DFT results

RuPtNi2Al4 [P4mm] by r2SCAN+rVV10 -> V/N 12.7 Å^3/atom
orthorhombic Ti<sub>2</sub>FePtN [Cmmm, #65] by MACE-MPA-0 (machine-learned potential) -> V/N 12.6 Å^3/atom
cubic WCr [Pm-3m, #221], (110)-oriented surface, 4.2 Å film by PBEsol -> surface energy 3.39 J m-2
D03 Mn<sub>3</sub>Si, Fe at the Si position (FeSi), 1 in 8 by mBEEF (remark: doubtful: the cells may be in different spin or electronic states, so their differences needn't come from the stated change) -> D(E) averaged from about 0.4 eV below to about 0.4 eV above E<sub>F</sub> 0.733 states/eV per atom, spin polarization near E<sub>F</sub> 20.06 %, total spin magnetic moment of the cell 53.27 μ_B, maximum local spin moment 3.018 μ_B
monoclinic Sc<sub>4</sub>Ni<sub>4</sub>GaSi<sub>3</sub> [P2/m, #10] by r2SCAN -> calculated band gap E<sub>g</sub> 0.00 eV
orthorhombic Ag<sub>2</sub>ZnSiS<sub>2</sub>Te<sub>2</sub> [Fmm2, #42] by r2SCAN -> V/N 25.2 Å^3/atom
rhombohedral ZrInSeS [R3m, #160] by HSE06 -> calculated band gap E<sub>g</sub> 0.00 eV
Cs2LaBiSe4 [P2/m] by TM -> m<sub>e</sub>* 0.34 m_0
orthorhombic TaFeGe [Pnma, #62], (010)-oriented surface, 3.8 Å film by r2SCAN -> total magnetic moment per atom 0.62 μ_B/atom
tetragonal LaScSn<sub>6</sub> [P4/mmm, #123], neutral La vacancy (VLa), 32-atom cell, from the pure elements by r2SCAN+D3(BJ)+SOC (remark: doubtful: it includes the strain energy of another functional's geometry) -> formation energy 2.82 eV
ZrW<sub>2</sub>O<sub>8</sub>, 2D slab by optPBE-vdW -> ionization potential (IP) 9.15 eV
tetragonal Fe<sub>8</sub>Co<sub>5</sub>Ni<sub>3</sub> [P4mm, #99], Ru at the Fe position (RuFe) (site 8 of 8), 6.25% Ru by r2SCAN -> D(E) averaged from about 0.4 eV below to about 0.4 eV above E<sub>F</sub> 0.762 states/eV per atom, spin polarization near E<sub>F</sub> -64.71 %, total spin magnetic moment of the cell 69.73 μ_B, maximum local spin moment 3.180 μ_B
trigonal ordered Ba<sub>0.5</sub>Sr<sub>0.5</sub>AgSb [P-3m1, #164], neutral Ag vacancy (VAg), 24-atom cell by PBEsol+D3 -> calculated largest eigenvalue gap in the neighborhood of the Fermi level 0.249 eV, calculated gap between the highest occupied and lowest unoccupied levels 0.000 eV
tetragonal Ti<sub>2</sub>Ta<sub>2</sub>NbRu<sub>5</sub> [P4/mmm, #123], (101)-oriented surface, 12.0 Å film by r2SCAN+SOC -> D(E) averaged from about 0.2 eV below to about 0.2 eV above E<sub>F</sub> 0.672 states/eV per atom
rhombohedral Ta<sub>2</sub>RuNiSi<sub>2</sub> [R3m, #160], (11-20)-oriented surface, 4.1 Å film by r2SCAN -> electron affinity χ 4.26 eV
BiAs3Se6 [P21/m], (010) surface, 5.7 Å film by HISS+SOC -> ionization potential (IP) 5.84 eV
HfIrSn [F-43m], (110) surface, 6.7 Å film by HSE06 -> calculated band gap E<sub>g</sub> 0.00 eV
tetragonal K<sub>4</sub>OBr<sub>2</sub> [I4/mmm, #139] by MACE-MPA-0 (machine-learned potential) -> heat of formation -1.58 eV/atom
tetragonal Zr<sub>2</sub>N<sub>2</sub>O [I4/mmm, #139], (101)-oriented surface, 11.3 Å film by HSE06 -> surface energy 1.03 J m-2
tetragonal Hf<sub>2</sub>In<sub>4</sub>Ga [P4/mbm, #127], (100)-oriented surface, 15.0 Å film by r2SCAN -> D(E) averaged from about 0.2 eV below to about 0.2 eV above E<sub>F</sub> 0.632 states/eV per atom
trigonal LaIrSb [P31m, #157], neutral Sb vacancy (VSb), 27-atom cell, from the pure elements by BLYP (remark: doubtful: it includes the strain energy of another functional's geometry) -> formation energy 0.57 eV
tetragonal Ag<sub>3</sub>Te<sub>2</sub> [P-42<sub>1</sub>m, #113] by BLYP (remark: doubtful: it includes the strain energy of another functional's geometry) -> heat of formation 0.04 eV/atom
monoclinic Zr<sub>6</sub>C<sub>3</sub>N<sub>2</sub> [C2/m, #12], (110)-oriented surface, 14.1 Å film by PBEsol -> D(E) averaged from about 0.2 eV below to about 0.2 eV above E<sub>F</sub> 0.426 states/eV per atom
trigonal In<sub>3</sub>Se<sub>2</sub>S [P3m1, #156], neutral antisite In on the Se sublattice (InSe) (site 4 of 4), 48-atom cell by r2SCAN+D3(BJ)-ATM (remark: doubtful: the moment doesn't fit the electron count, so bands are partly filled on this k-mesh) -> total spin magnetic moment of the cell 0.556 μ_B, maximum local spin moment 0.103 μ_B